Simulation summary

When K₃Sc₂RhO₆ (space group C2/m) is calculated with r²SCAN, the average volume per atom is 13.2 Å^3/atom.
When BaIn₄ (space group P1̄) is calculated with r²SCAN, the average volume per atom is 29.9 Å^3/atom.
We ran r²SCAN on GdTl (space group P4/mmm) and found that its average volume per atom is 27.4 Å^3/atom.
When CsKCuBr₄ (space group P2₁/m) is calculated with r2SCAN+rVV10, the average volume per atom is 33.0 Å^3/atom.